Calculated properties

* Ba3CaPdO6 (R-3c), at 300 K: r²SCAN 3rd-order/2nd-order force ratio in percent for thermal displacements with classical statistics 16, percentage contribution of four-phonon processes to the scattering of heat-carrying phonons 4, coherences' conductivity κC as a percentage of total lattice thermal conductivity 6